Relaxed structures from a DFT study of Ti on In's site at the In core of the 30° Shockley partial in InP (F-43m)

They can include metastable forms and reference structures, such as a clean host or a free molecule. Learned potentials proposed many of the starting structures, and made any amorphous part.

The defect in the dipole's cell (In287P288Ti, charge +1), relaxed in r2SCAN:
576
Lattice="22.3452 -20.4671 0.9988 21.172 20.4671 -0.9253 0 0 16.707" pbc="T T T"
P 13.004 9.791 -0.406
In 27.538 7.225 -0.253
P 27.509 9.777 -0.254
In 15.432 10.634 -0.276
In 29.903 10.639 -0.339
P 15.464 13.197 -0.251
P 17.893 6.39 -0.227
P 25.138 6.374 -0.194
In 20.311 7.229 -0.191
P 20.282 9.784 -0.206
In 22.694 10.63 -0.201
P 22.697 13.186 -0.161
In 17.89 14.042 -0.172
In 25.102 14.036 -0.196
In 25.22 3.821 -0.134
P 17.963 16.601 -0.078
P 25.128 16.591 -0.113
In 20.387 17.47 -0.056
In 15.859 0.443 0.034
In 22.939 0.414 0.024
P 13.522 -0.48 0.14
In 28.005 -2.971 0.236
In 13.548 -3.035 0.293
P 30.528 -7.228 0.391
P 32.973 -3.741 0.367
In 11.176 -6.569 0.484
In 32.948 -6.325 0.483
P 11.226 -4.054 0.495
P 8.738 -7.289 0.622
In 6.346 -3.008 0.741
In 35.407 -2.921 0.845
P 6.392 -0.444 0.875
In 4.058 0.469 0.996
P 42.958 -0.439 1.101
In 40.565 0.425 1.167
P 4.404 3.003 1.246
P 35.601 -0.376 1.269
In 6.857 3.833 1.306
P 6.92 6.389 1.421
In 35.914 3.905 1.473
P 9.975 -0.64 1.633
P 33.438 3.205 1.594
P 35.966 6.446 1.558
In 9.359 7.206 1.617
P 11.892 2.922 1.717
In 31.137 7.264 1.712
P 31.134 9.809 1.721
In 11.794 10.672 1.664
In 14.302 3.827 1.844
P 14.243 6.384 1.763
P 28.753 6.384 1.828
P 16.651 9.79 1.823
In 26.306 10.629 1.842
In 28.827 3.832 1.901
P 21.523 6.377 1.904
In 16.667 7.231 1.851
In 23.931 7.225 1.896
P 23.901 9.78 1.885
In 19.072 10.634 1.881
P 19.09 13.192 1.92
P 26.303 13.183 1.877
In 21.504 14.046 1.937
P 31.276 -0.448 1.986
P 19.186 2.977 1.953
P 26.438 2.967 1.952
In 21.599 3.823 1.969
P 21.564 16.604 2.03
In 23.975 17.469 2.002
P 24.176 -0.441 2.11
In 12.244 0.411 2.142
In 19.347 0.427 2.134
In 26.574 0.412 2.075
In 21.933 -16.617 2.25
P 16.947 -0.427 2.184
P 19.522 -17.482 2.296
P 22.004 -14.06 2.334
In 24.421 -13.209 2.34
In 21.995 -6.391 2.339
P 21.929 -3.836 2.262
In 17.101 -2.98 2.298
In 24.343 -2.993 2.271
In 33.504 0.703 2.323
In 17.206 -13.186 2.394
P 17.199 -10.636 2.425
P 24.444 -10.65 2.371
In 19.611 -9.79 2.374
In 26.866 -9.806 2.416
P 19.583 -7.236 2.357
P 26.857 -7.245 2.385
In 14.751 -6.406 2.447
P 14.708 -3.85 2.407
P 29.235 -3.834 2.358
In 31.656 -2.957 2.394
In 29.279 -6.395 2.459
In 9.962 -3.104 2.478
P 31.726 -10.685 2.561
In 12.374 -9.825 2.565
P 12.356 -7.277 2.607
P 34.162 -7.217 2.599
In 7.531 -6.438 2.718
In 36.595 -6.394 2.824
P 7.559 -3.888 2.778
In 7.824 0.429 2.805
P 36.653 -3.83 2.914
In 39.103 -3.007 3.015
P 2.97 -0.438 3.103
P 39.359 -0.455 3.235
In 0.581 0.436 3.163
In 36.97 0.376 3.336
P 8.133 2.929 3.378
P 37.055 2.966 3.541
In 10.592 3.726 3.745
P 10.583 6.31 3.728
In 34.779 7.281 3.669
In 32.345 4.007 3.821
P 32.349 6.526 3.802
In 13 7.214 3.834
P 13.004 9.788 3.772
In 29.926 10.647 3.826
In 27.549 7.239 3.924
P 27.524 9.792 3.918
In 15.429 10.641 3.901
P 15.452 13.206 3.926
P 15.527 2.972 3.97
P 30.028 2.96 3.97
In 17.955 3.819 4.027
In 25.224 3.824 4.039
P 17.887 6.377 3.952
P 25.15 6.379 3.98
In 20.306 7.224 3.988
P 20.285 9.782 3.971
In 22.698 10.634 3.977
P 22.714 13.194 4.014
In 17.879 14.043 4.01
In 25.122 14.052 3.98
In 30.114 0.378 4.108
P 22.823 2.971 4.063
P 17.94 16.602 4.111
P 25.189 16.614 4.062
In 20.361 17.465 4.126
P 27.729 -0.455 4.2
P 20.585 -0.435 4.208
In 15.66 0.427 4.236
In 22.978 0.42 4.191
P 23.124 -17.473 4.336
In 25.547 -16.612 4.341
In 20.721 -2.987 4.346
In 18.292 -16.625 4.381
P 25.626 -14.055 4.433
In 20.795 -13.207 4.427
P 23.206 -7.243 4.435
In 18.38 -6.39 4.449
P 18.319 -3.837 4.38
P 25.563 -3.847 4.379
In 27.981 -3 4.422
P 13.221 -0.436 4.368
P 18.382 -14.064 4.47
In 28.052 -13.209 4.5
P 20.81 -10.648 4.461
P 28.089 -10.647 4.516
In 16.005 -9.792 4.526
In 23.226 -9.8 4.456
P 15.976 -7.243 4.518
In 25.627 -6.404 4.462
P 32.988 -3.733 4.541
In 13.475 -2.986 4.474
P 13.603 -10.649 4.622
In 30.517 -9.798 4.629
P 30.531 -7.223 4.567
In 11.114 -6.362 4.669
In 32.951 -6.319 4.658
P 11.058 -3.771 4.688
P 8.735 -7.267 4.792
In 6.433 -3.001 4.909
In 35.451 -2.972 5.016
P 6.735 -0.441 4.998
In 4.29 0.428 5.137
In 33.587 0.688 5.145
P 42.872 -0.441 5.292
In 40.482 0.429 5.37
P 4.44 2.982 5.412
P 35.819 -0.463 5.468
In 6.88 3.816 5.463
P 6.931 6.379 5.583
In 35.955 3.912 5.668
P 35.981 6.455 5.741
In 9.363 7.206 5.785
In 11.793 10.674 5.839
P 11.842 2.888 5.925
P 33.563 3.132 5.861
P 14.229 6.361 5.945
In 31.131 7.308 5.911
P 31.129 9.846 5.913
In 14.275 3.797 6.033
In 28.808 3.835 6.041
P 28.756 6.392 6.003
In 16.656 7.219 6.027
P 16.647 9.781 5.996
In 26.309 10.621 6.018
P 19.195 2.978 6.127
P 26.419 2.968 6.135
In 21.607 3.823 6.144
P 21.527 6.377 6.08
In 23.936 7.222 6.07
P 23.903 9.776 6.06
In 19.069 10.628 6.056
P 19.093 13.187 6.091
P 26.3 13.174 6.059
In 21.507 14.045 6.108
P 31.474 -0.38 6.175
P 21.571 16.604 6.193
In 23.982 17.478 6.159
P 16.969 -0.434 6.281
P 24.152 -0.445 6.304
In 19.364 0.428 6.268
In 26.541 0.414 6.278
In 21.908 -16.614 6.423
P 21.926 -3.837 6.449
P 19.489 -17.477 6.462
P 21.995 -14.057 6.51
In 24.412 -13.199 6.518
P 24.444 -10.641 6.547
P 19.582 -7.233 6.542
In 21.995 -6.392 6.521
P 14.71 -3.853 6.534
P 29.261 -3.814 6.531
In 17.103 -2.985 6.455
In 24.338 -2.996 6.453
In 17.213 -13.179 6.573
P 17.205 -10.628 6.611
In 19.615 -9.787 6.556
In 26.868 -9.798 6.596
P 26.866 -7.236 6.562
In 14.759 -6.406 6.605
In 29.29 -6.38 6.636
In 31.683 -2.911 6.567
In 12.103 0.404 6.564
P 31.727 -10.686 6.735
In 12.376 -9.818 6.703
P 12.361 -7.272 6.698
P 34.159 -7.218 6.776
In 7.529 -6.457 6.904
In 9.927 -3.103 6.917
In 36.592 -6.398 7.016
P 7.529 -3.91 6.997
P 36.64 -3.837 7.126
In 39.082 -2.993 7.206
P 2.999 -0.426 7.19
In 7.68 0.445 7.231
In 0.603 0.437 7.277
P 39.292 -0.439 7.459
In 36.902 0.457 7.6
P 8.089 2.964 7.58
P 9.932 -0.63 7.742
P 37.09 3.012 7.751
In 34.765 7.295 7.839
In 10.56 3.745 7.941
P 10.574 6.324 7.906
P 13.004 9.791 7.947
In 32.357 3.926 7.964
P 32.355 6.472 7.967
In 12.995 7.218 8.01
In 29.907 10.644 8.017
P 15.559 2.978 8.143
P 30.003 3.002 8.133
P 17.895 6.391 8.127
In 27.546 7.222 8.102
P 20.285 9.783 8.147
P 27.514 9.775 8.099
In 15.432 10.634 8.078
P 15.463 13.197 8.103
In 30.187 0.454 8.215
P 22.815 2.968 8.247
In 17.973 3.839 8.199
In 25.218 3.82 8.224
P 25.144 6.374 8.161
In 20.314 7.228 8.164
In 22.698 10.629 8.153
P 22.7 13.185 8.192
In 17.889 14.043 8.181
In 25.105 14.035 8.157
P 25.13 16.59 8.24
P 27.796 -0.435 8.347
P 17.962 16.602 8.274
In 20.386 17.47 8.297
P 20.536 -0.43 8.394
In 15.86 0.445 8.388
In 22.94 0.414 8.378
P 23.124 -17.473 8.497
In 25.552 -16.615 8.498
In 20.703 -2.982 8.524
P 13.523 -0.478 8.493
In 18.325 -16.614 8.578
P 25.627 -14.058 8.598
In 20.802 -13.201 8.608
P 20.819 -10.644 8.639
In 23.234 -9.796 8.635
P 23.216 -7.238 8.612
In 18.366 -6.385 8.628
In 25.635 -6.395 8.638
P 18.296 -3.829 8.559
P 25.578 -3.837 8.553
In 13.55 -3.032 8.647
In 27.997 -2.982 8.589
P 18.393 -14.055 8.65
In 28.058 -13.223 8.667
P 28.089 -10.657 8.69
In 15.989 -9.786 8.703
P 15.957 -7.232 8.7
P 30.527 -7.229 8.745
P 32.972 -3.741 8.721
P 13.577 -10.62 8.799
In 30.515 -9.804 8.804
In 11.178 -6.565 8.839
In 32.946 -6.325 8.836
P 11.228 -4.051 8.849
P 8.739 -7.284 8.976
In 6.348 -3.011 9.094
In 35.408 -2.927 9.203
P 6.392 -0.447 9.227
In 4.059 0.467 9.348
P 42.952 -0.437 9.453
In 40.557 0.426 9.518
P 35.607 -0.388 9.64
P 4.402 3.003 9.597
In 6.856 3.833 9.658
P 6.919 6.389 9.774
In 35.933 3.903 9.863
P 35.975 6.449 9.907
P 9.975 -0.639 9.986
In 9.358 7.206 9.97
In 11.793 10.673 10.017
P 11.892 2.922 10.071
P 33.523 3.158 10.063
P 14.244 6.385 10.117
In 31.143 7.292 10.063
P 31.133 9.834 10.09
In 14.303 3.828 10.197
In 28.826 3.83 10.243
P 28.764 6.387 10.185
In 16.668 7.231 10.204
P 16.652 9.79 10.176
P 23.905 9.779 10.239
In 19.072 10.634 10.234
In 26.311 10.628 10.195
P 26.306 13.182 10.231
P 31.276 -0.451 10.344
P 19.191 2.979 10.31
P 26.433 2.968 10.316
In 21.606 3.823 10.329
P 21.527 6.378 10.26
In 23.937 7.224 10.25
P 19.091 13.192 10.272
In 21.505 14.045 10.289
In 26.577 0.414 10.424
P 21.565 16.603 10.381
In 23.976 17.469 10.354
P 16.948 -0.424 10.539
P 24.178 -0.441 10.463
In 12.244 0.411 10.496
In 19.349 0.429 10.488
In 21.929 -16.618 10.603
P 21.929 -3.835 10.616
In 24.342 -2.992 10.624
P 19.517 -17.481 10.651
P 22.003 -14.06 10.688
In 17.207 -13.183 10.747
In 24.42 -13.21 10.694
P 24.444 -10.651 10.725
In 19.614 -9.788 10.728
P 19.585 -7.233 10.711
P 26.856 -7.247 10.739
In 21.997 -6.39 10.693
P 29.234 -3.837 10.711
In 17.104 -2.977 10.653
In 31.654 -2.957 10.749
In 33.504 0.693 10.674
P 17.205 -10.631 10.778
In 26.865 -9.807 10.77
In 14.754 -6.399 10.801
In 29.278 -6.397 10.813
P 14.71 -3.844 10.762
In 9.963 -3.104 10.832
P 31.725 -10.685 10.914
In 12.377 -9.813 10.919
P 12.359 -7.266 10.963
P 34.162 -7.217 10.952
In 7.535 -6.442 11.076
P 7.561 -3.89 11.133
In 36.595 -6.396 11.18
In 7.823 0.429 11.157
P 36.654 -3.833 11.272
In 39.104 -3.01 11.37
P 2.97 -0.439 11.454
In 0.582 0.436 11.513
P 39.364 -0.459 11.591
In 36.978 0.372 11.706
P 8.133 2.929 11.73
P 37.083 2.959 11.92
In 34.781 7.279 12.01
In 10.591 3.726 12.098
P 10.583 6.31 12.081
P 13.004 9.788 12.125
In 32.363 3.996 12.183
P 32.353 6.519 12.157
In 12.999 7.214 12.187
In 29.929 10.645 12.196
P 15.527 2.972 12.323
P 30.037 2.961 12.321
P 17.887 6.377 12.305
P 25.155 6.379 12.337
In 20.306 7.224 12.341
In 27.555 7.24 12.272
P 20.285 9.782 12.323
P 27.525 9.793 12.276
In 15.429 10.64 12.255
In 22.698 10.635 12.328
P 15.453 13.205 12.281
In 25.123 14.052 12.333
P 22.834 2.974 12.425
In 17.955 3.82 12.381
In 25.238 3.824 12.404
P 22.714 13.194 12.367
In 17.88 14.041 12.363
P 25.189 16.613 12.415
In 22.98 0.421 12.544
In 30.115 0.38 12.464
P 17.943 16.6 12.464
In 20.364 17.464 12.479
P 27.729 -0.455 12.551
P 20.587 -0.434 12.562
In 15.66 0.427 12.59
P 23.126 -17.473 12.687
In 25.549 -16.612 12.693
P 18.32 -3.837 12.734
P 25.563 -3.847 12.732
In 20.722 -2.986 12.7
P 13.221 -0.435 12.723
In 18.312 -16.624 12.751
P 18.387 -14.063 12.824
P 25.627 -14.055 12.787
In 20.798 -13.206 12.782
P 20.811 -10.647 12.816
In 23.227 -9.799 12.81
P 23.207 -7.242 12.789
In 18.38 -6.39 12.802
In 25.627 -6.403 12.816
In 13.475 -2.986 12.829
In 27.981 -2.999 12.773
In 28.052 -13.209 12.854
P 28.09 -10.646 12.87
In 16.006 -9.793 12.877
P 15.977 -7.244 12.872
P 30.532 -7.222 12.922
P 32.988 -3.73 12.897
P 13.605 -10.65 12.973
In 30.518 -9.797 12.983
In 11.114 -6.361 13.026
In 32.951 -6.317 13.012
P 11.058 -3.77 13.043
P 8.736 -7.268 13.157
In 6.433 -3 13.262
In 35.451 -2.967 13.373
P 6.736 -0.441 13.351
In 4.291 0.428 13.49
In 33.577 0.689 13.495
P 42.88 -0.443 13.644
In 40.493 0.428 13.723
P 35.818 -0.457 13.835
P 4.442 2.982 13.765
In 6.881 3.816 13.816
P 6.931 6.379 13.937
In 35.957 3.897 14.028
P 35.976 6.44 14.085
In 9.363 7.206 14.139
In 11.794 10.674 14.192
P 11.84 2.887 14.278
P 33.521 3.157 14.335
P 14.229 6.361 14.298
In 31.141 7.275 14.264
P 16.647 9.78 14.35
P 31.136 9.817 14.282
In 14.273 3.796 14.386
In 28.851 3.843 14.396
P 21.526 6.377 14.433
P 28.757 6.395 14.361
In 16.655 7.219 14.38
In 23.934 7.224 14.421
P 23.899 9.778 14.414
In 19.069 10.628 14.409
In 26.305 10.623 14.37
P 19.093 13.187 14.444
P 26.297 13.175 14.414
P 31.47 -0.38 14.535
P 19.194 2.977 14.481
P 26.456 2.974 14.503
In 21.605 3.823 14.498
In 21.507 14.045 14.46
P 21.572 16.603 14.547
In 23.982 17.478 14.512
P 16.969 -0.436 14.635
In 19.363 0.426 14.622
In 26.544 0.417 14.628
P 24.155 -0.441 14.658
P 19.51 -17.48 14.825
In 21.922 -16.613 14.781
P 21.927 -3.836 14.804
In 17.101 -2.988 14.809
In 24.34 -2.993 14.806
P 21.999 -14.056 14.865
In 17.212 -13.186 14.925
In 24.415 -13.198 14.872
P 24.446 -10.64 14.901
In 19.612 -9.79 14.91
P 19.581 -7.235 14.896
P 26.866 -7.234 14.915
In 21.994 -6.392 14.875
P 14.709 -3.858 14.889
P 29.259 -3.812 14.883
In 31.681 -2.913 14.923
In 12.102 0.403 14.918
P 17.201 -10.635 14.963
In 26.869 -9.796 14.95
In 14.758 -6.412 14.958
In 29.29 -6.379 14.99
P 31.728 -10.685 15.088
In 12.376 -9.827 15.053
P 12.359 -7.281 15.053
P 34.16 -7.217 15.129
In 7.526 -6.454 15.261
In 9.925 -3.103 15.272
In 36.592 -6.397 15.369
P 7.527 -3.907 15.353
P 36.642 -3.835 15.479
P 3.003 -0.427 15.544
In 39.086 -2.997 15.558
In 0.607 0.437 15.632
In 7.679 0.446 15.585
P 39.31 -0.443 15.813
P 8.088 2.965 15.934
In 36.923 0.445 15.951
P 9.931 -0.63 16.096
P 37.102 3.001 16.101
In 34.762 7.257 16.187
In 10.559 3.745 16.295
Ti 32.372 3.895 16.309
P 10.574 6.324 16.26
P 32.35 6.319 16.329
In 12.995 7.218 16.364
P 15.556 2.976 16.496
P 30.128 3.045 16.508
In 30.196 0.454 16.57
P 22.817 2.967 16.598
In 17.969 3.838 16.551
P 20.535 -0.433 16.747
P 27.799 -0.416 16.701
P 23.133 -17.474 16.854
In 18.337 -16.613 16.931
In 25.558 -16.614 16.853
P 18.292 -3.836 16.913
P 25.585 -3.828 16.907
In 20.7 -2.986 16.877
P 18.393 -14.055 17.004
P 25.63 -14.057 16.952
In 20.804 -13.2 16.962
In 28.06 -13.222 17.021
P 28.091 -10.656 17.044
P 20.819 -10.643 16.993
In 23.234 -9.793 16.989
P 23.219 -7.235 16.966
In 18.358 -6.394 16.981
In 25.638 -6.389 16.991
In 15.978 -9.807 17.056
P 15.948 -7.249 17.053
P 13.561 -10.655 17.15
In 30.517 -9.803 17.158
